First-principles data

Compound & Space group & Method & Result \\
\hline
WRh₂Cu & #139 & r2SCAN meta-GGA & resistivity–mean free path product in the basal plane 13.10 10⁻¹⁶ Ω m²; bulk resistivity × MFP, c direction 7.213 10⁻¹⁶ Ω m² \\
Nb₂BC & #38 & r2SCAN meta-GGA & D(E) averaged from about 0.2 eV below to about 0.2 eV above E_F 0.369 states/eV per atom; average band velocity magnitude at E_F 6.392 10⁵ m/s \\